First-principles data

| formula | space group | method | result |
|---|---|---|---|
| CaPtGa2O5 | Pccn | DFT-r2SCAN | calculated direct band gap 2.12 eV |
| LiLu(NO3)4 | I-4 | DFT-HSE06 | calculated direct band gap 5.75 eV; ρ 1.39 g/cm^3; E_hull (compound itself excluded from the hull) 8 meV atom⁻¹ |
| CuV2Se4 | Fd-3m | DFT-r2SCAN | net magnetic moment μ 0.45 μB per atom |
| Y2NiSnSe6 | P2_1/c | DFT-r2SCAN | net magnetic moment μ 0.00 μB per atom |